{"compound": "α-cristobalite SiO2(101) with 2.4 trimethylsilyl ether groups/nm² and 2.4 OH/nm²", "system": "recoil ejection of Si(CH3)3 from the surface, individual trajectory after a 9.128 eV surface-normal kick toward the vacuum on Si(CH3)3 as a whole, linked to the slab by 1 Si–O bond, its Si located 2.25 Å below the uppermost atom, 1.63 nm² cell at 0 K", "method": "r2SCAN molecular dynamics", "height gain of the Si(CH3)3 after 11.8 fs [Å]": 0.560, "height gain of the Si(CH3)3 after 23.8 fs [Å]": 1.05, "height gain of the Si(CH3)3 after 37.3 fs [Å]": 1.51, "height gain of the Si(CH3)3 after 55.3 fs [Å]": 2.03, "height gain of the Si(CH3)3 after 74.8 fs [Å]": 2.5, "height gain of the Si(CH3)3 after 98.8 fs [Å]": 3.02}
{"compound": "monoclinic hafnium(IV) oxide", "space_group": "P2_1/c", "system": "H–Ca complex (H_i–Ca_Hf), minimum-energy configuration at every charge state", "method": "DD-r2SCAN", "remark": "the pair may not be bound; not checked against measurements", "algebraically smallest eigenvalue of P_ij, the elastic dipole tensor, in the -3 charge state with E_F at the valence-band edge (positive if the crystal expands) [eV]": 10.1, "P_2 (principal elastic dipole components ordered P_1 ≤ P_2 ≤ P_3, positive = expansive), q = -3, E_F = E_VBM [eV]": 15.2, "largest eigenvalue of the defect force-dipole tensor at charge -3, with the Fermi level at the valence band edge (positive when the defect expands the lattice) [eV]": 26.1}